Calculated properties

4H-SiC [P63mc], Sc on Si's site next to interstitial F, 4H polytype, charge +1, Cs symmetry, atom: the defect's F, with 1 C and 1 Sc as neighbours
functional: PBEsol at r2SCAN's lattice
Einstein wavenumber ν̃_E in the stiffest direction with the remaining atoms held fixed: 775 cm-1